{"formula": "ordered Ge0.75Sn0.25", "sg": "Cmmm", "xc": "DFT (PBEsol)", "theoretical VBM–CBM gap [eV]": 0.00}
{"formula": "cadmium mercury zinc sulfide CdHgZnS3", "sg": "P3m1", "case": "(0001) in-plane biaxial strain of -2%", "xc": "PBE0@PBE", "theoretical VBM–CBM gap [eV]": 2.05}
{"formula": "InGaAl2N4", "sg": "P-42m", "xc": "HSE06@PBE", "theoretical VBM–CBM gap [eV]": 2.92}
{"formula": "ordered Ta0.5Nb0.5C", "sg": "Pmm2", "xc": "SCAN", "theoretical VBM–CBM gap [eV]": 0.00}
{"formula": "lutetium tritelluride", "case": "2D sheet", "xc": "DFT (PBEsol)", "theoretical VBM–CBM gap [eV]": 0.00}
{"formula": "bismuth niobium telluride BiNbTe4", "sg": "Imma", "case": "(010) in-plane biaxial strain of -1%", "xc": "r2SCAN meta-GGA", "theoretical VBM–CBM gap [eV]": 0.00}
{"formula": "ordered In0.5Sc0.25Al0.25N", "sg": "R3m", "case": "(0001) in-plane biaxial strain of +0.5%", "xc": "DFT-LDA", "theoretical VBM–CBM gap [eV]": 1.42}
{"formula": "gamma-trigermanium tetranitride", "sg": "Fd-3m", "xc": "HSE06@PBE", "theoretical VBM–CBM gap [eV]": 3.10}
{"formula": "Ca2SiCO6", "sg": "R32", "case": "(0001) in-plane biaxial strain of -1.2%", "xc": "DFT (PBE)", "theoretical VBM–CBM gap [eV]": 3.80}
{"formula": "BiSbO3", "sg": "R-3", "xc": "DFT (PBEsol)", "theoretical VBM–CBM gap [eV]": 1.88}
{"formula": "ordered PbZr0.5Ti0.5O3", "sg": "P4mm", "case": "-3.6% (110) biaxial strain, out-of-plane dimension fixed", "xc": "DFT (PBEsol)", "theoretical VBM–CBM gap [eV]": 2.29}
{"formula": "gallium aluminum phosphide Ga2AlP3", "sg": "Cmc2_1", "case": "(100) in-plane biaxial strain of +1.6%", "xc": "HSE06@PBE", "theoretical VBM–CBM gap [eV]": 2.15}
{"formula": "Lu4Ti3O12", "sg": "R-3", "xc": "r2SCAN meta-GGA", "theoretical VBM–CBM gap [eV]": 3.13}
{"formula": "bismuth telluride Bi8Te9", "sg": "R-3m", "case": "(0001) in-plane biaxial strain of +2%", "xc": "r2SCAN+rVV10", "theoretical VBM–CBM gap [eV]": 0.00}
{"formula": "vanadium cobalt nickel silicide VCoNiSi6", "sg": "I4mm", "case": "+3% (001) biaxial strain, out-of-plane dimension fixed", "xc": "DFT (PBE)", "theoretical VBM–CBM gap [eV]": 0.00}
{"formula": "BiSbS3", "case": "2D sheet", "xc": "HSE06 hybrid DFT", "theoretical VBM–CBM gap [eV]": 1.35}